r2SCAN+rVV10 gives B1-phase Al0.83Sc0.17N with Ga occupying 16.7% of cation sites (zero external stress, random alloy modelled by one Al32Sc8Ga8N48 SQS) a CN_eff(Al) of 5.9, a mean bond length at Al sites of 2.049 Å, a CN_eff(Sc) of 5.9, a mean bond length at Sc sites of 2.150 Å, a CN_eff(Ga) of 5.9 and a mean bond length at Ga sites of 2.095 Å.